Al₂CuNi (No. 10) was studied in r²SCAN, where its near-Fermi-level density of states (DOS, window half-width ≈ 0.2 eV) equals 0.339 states/eV per atom and its Fermi-surface average of vF equals 7.100 10⁵ m/s. Within r²SCAN, GdIn (Pm-3m) (on the lattice of CaIn) (remark: doubtful) is found to have a near-Fermi-level density of states (DOS, window half-width ≈ 0.2 eV) of 0.682 states/eV per atom and a spin polarization P close to the Fermi level of 25.99 %.